compound	space group	system	theory	remark	result
In3Ga9Te2SeS9	P31m	neutral antisite gallium on the sulfur sublattice (site 2 of 4), periodic cell with 24 atoms	HSE06	doubtful	net spin moment of the cell 0.000 μB; largest spin moment on one atom 0.000 μB
Sc3InAlN5	R3m	substitutional mercury impurity at the aluminum site, site fraction 1/4	r2SCAN	doubtful	net spin moment of the cell 1 μB